First-principles data

## MnLaAs (P4/nmm)
SevenNet-0 (machine-learned potential) results
lowest optical phonon at the zone centre (negative if imaginary): 48.77 cm⁻¹

## Sn8AuPt, (010)-oriented film, about 12 Å thick (on the ordered crystal's own axes), with Ga for the outermost Sn
GGA-PBE results
mean distance to the nearest neighbour: 2.740 Å
height between the outermost atoms: 7.890 Å
distance from a replaced site to the nearest atom of the rest of the film: 2.610 Å

## Al3Ga2As5 (Cm), (11-20) face, 8.0 Å film
r²SCAN results
surface energy: 0.8 J/m²

## wurtzite SiGe, (11-20) face, 11.9 Å film, hydrogen-capped
GGA-PBE results
distance between the film's outermost nuclei other than H: 9.814 Å
shortest distance between two atoms other than H: 2.408 Å

## Ti2CN (R-3m), (10-10) surface, 4.3 Å film
PET-MAD-S 1.6 (machine-learned potential) results
surface energy: 3.6 J/m²

## Ti2HfN3 (I4/mmm), neutral N vacancy defect (Vac_{N}) (next to 1 Hf and 5 Ti), 30-atom cell
GGA-PBEsol results
density of states within about 0.4 eV of the Fermi level: 0.411 states/eV per atom

## 1T-hafnium(IV) sulfide, nanosheet, 3 layers
GGA-PBE results
electron affinity: 5.2 eV

## InScN2 (Pmmn), (010) face, 9.0 Å film
DFT-LDA results
mean distance to the nearest neighbour: 2.212 Å
distance between the film's outermost nuclei: 6.840 Å
shortest distance between two atoms: 2.141 Å

## rhombohedral elemental bismuth, (11-20) face, 13.7 Å film
GGA-PBEsol results
computed band gap: 0.0 eV
experimental value: bulk Bi (R-3m): smallest direct gap = 0.01 eV (semimetal, gap at L point, approximate)

## Al3Ga3As5P (Cm)
GGA-PBEsol results
density: 4.305 g/cm³
mean distance to the nearest neighbour: 2.425 Å
lattice constant a: 17.34 Å
lattice constant b: 3.988 Å
lattice constant c: 7.977 Å
β of the conventional cell: 103.3 °

## HfSSe, neutral Se-on-S antisite (Se_{S}) (site 1 of 3) in a sheet, 27-atom cell, from the pure elements
GGA-PBE results
formation energy: 0.4 eV

## thortveitite (Sc2Si2O7) (C2/m), (110) surface, 10.2 Å film
GGA-PBEsol results
surface energy: 1.0 J/m²

## Ge5As3 (Pm-3m), neutral As-on-Ge antisite (As_{Ge}) (next to 6 Ge), 32-atom cell
GGA-PBE results
density of states within about 0.4 eV of the Fermi level: 0.429 states/eV per atom

## LaP3O9 (C2221), neutral O vacancy (site 1 of 5), 26-atom cell
r²SCAN results
mean outward shift of the defect site's first shell of neighbours: -0.327 Å
largest shift of a host atom: 0.573 Å

## NaLiAl2O4 (C2/m), Ba substituting for Na, 1 in 4
GGA-PBEsol results
remark: doubtful
substitution energy: 3.8 eV

## Al2MgO4 spinel (Fd-3m)
GGA-PBE results
formation energy: -3.0 eV per atom
experimental value: formation enthalpy = -552.8 kcal/mol (spinel, 298 K)

## ThCr2Si2-type Co2LaP2, (101) face, 3.5 Å film
GGA-PBEsol results
density of states within about 0.2 eV of the Fermi level: 0.919 states/eV per atom
spin polarisation near the Fermi level: -40.66 %
largest spin moment on one atom: 0.371 μB

## HfTiN2 (P4/mmm), (110) surface, 6.5 Å film
DFT-LDA results
surface energy: 1.8 J/m²

## BiSbBr6, nanosheet
GGA-PBE results
formation energy: -0.8 eV per atom

## Si3Ge5 (P-43m)
GFN1-xTB (tight binding) results
highest zone-centre vibration of the computed cell: 325.7 cm⁻¹
energy of mixing from Ge and Si in the Fd-3m structure: -46.22 meV/atom

## WMoS3Se (P3m1), neutral Mo-on-W antisite, 24-atom cell
r2SCAN+rVV10 results
computed widest gap near the Fermi level: 0.825 eV
computed gap between filled and empty levels: 0.825 eV

## TaHf2C3 (Immm)
PET-OMAD-S (machine-learned potential) results
formation energy: -1.0 eV per atom

## MgSr2B2O6 (C2/m), Ge-for-B substitution (Ge_{B}), 16.7% Ge
GGA-PBE results
lattice constant a: 9.244 Å
lattice constant b: 5.290 Å
lattice constant c: 6.289 Å
mean distance from the doped site to its 3 nearest neighbours: 1.775 Å
change in volume per atom: 4.410 %

## Sn2STe (R-3m), Se substituting for S, 1 in 7
r²SCAN results
lattice constant a: 4.326 Å
lattice constant c: 21.01 Å
mean distance from the doped site to its 6 nearest neighbours: 3.006 Å
change in volume per atom: 0.756 %

## Al3Rh (P4/mmm), (110) face, 10.1 Å film
WC results
density of states within about 0.2 eV of the Fermi level: 0.601 states/eV per atom

## Ta2CN (P3m1), under -3% of biaxial strain in the (0001) plane
DFT-LDA results
density of states within about 0.4 eV of the Fermi level: 0.526 states/eV per atom

## Sn8Se5S3 (Cm)
DFT-LDA results
remark: doubtful: it includes the strain energy of another functional's geometry
energy of mixing from SnS and SnSe in the Pnma structure: 8.054 meV/atom

## CdMgS2 (P3m1)
HSE06@PBE results
computed smallest direct gap: 2.920 eV

## Mo2Te3S (Cm), nanosheet, 1 layer
r²SCAN results
remark: doubtful
ionization energy: 4.8 eV

## Sn3TiS8 (R-3m), Te-for-S substitution (Te_{S}) (next to 2 Sn and 1 Ti), 1 in 16
GGA-PBEsol results
substitution energy: 0.7 eV

## AlIn4N5 (C2/m)
GGA-PBEsol results
lowest optical phonon at the zone centre (negative if imaginary): 111.8 cm⁻¹

## Sn2ZrHfS4Se4 (C2/m), N-for-S substitution (N_{S}) (next to 2 Sn and 1 Zr), 25% N
r2SCAN+D3(BJ) results
computed widest gap near the Fermi level: 0.505 eV
computed gap between filled and empty levels: 0.000 eV